Calculated properties

Q: What does r²SCAN+rVV10 give for tetragonal LaGdO2I2 in P4mm?
A: The layer strain when freed is -0.2 %, the layer spacing in the crystal is 9.20 Å and the shortest contact between layers is 4.24 Å.

Q: What does r²SCAN+rVV10 give for trigonal calcium silver tin phosphide Ca3Ag2Sn2P4 in P-3m1?
A: The layer strain when freed is 0.0 %, the layer spacing in the crystal is 16.96 Å and the shortest contact between layers is 3.83 Å.

Task: estimate the r²SCAN+rVV10 result for tetragonal barium vanadium phosphide BaVP in P4/nmm.
Answer: layer strain when freed 0.0 %, layer spacing in the crystal 10.65 Å and shortest contact between layers 5.14 Å

Q: What does r²SCAN+rVV10 give for tetragonal zirconium silicon telluride in P4/nmm?
A: The layer strain when freed is -0.5 %, the layer spacing in the crystal is 9.88 Å and the shortest contact between layers is 3.92 Å.

Q: What does r²SCAN+rVV10 give for monoclinic titanium niobium selenide TiNbSe4 in C2/m?
A: The layer strain when freed is 0.0 %, the layer spacing in the crystal is 6.18 Å and the shortest contact between layers is 3.59 Å.

Task: estimate the r²SCAN+rVV10 result for trigonal Nb3PoBr7 in P3m1.
Answer: layer strain when freed 0.0 %, layer spacing in the crystal 6.85 Å and shortest contact between layers 3.64 Å

Q: What does r²SCAN+rVV10 give for rhombohedral Ta2BSe2 in R-3m?
A: The layer strain when freed is 0.0 %, the layer spacing in the crystal is 9.04 Å and the shortest contact between layers is 3.70 Å.

Task: estimate the r²SCAN+rVV10 result for trigonal yttrium carbide Y3C2 in P-3m1.
Answer: layer strain when freed 0.0 %, layer spacing in the crystal 9.23 Å and shortest contact between layers 4.31 Å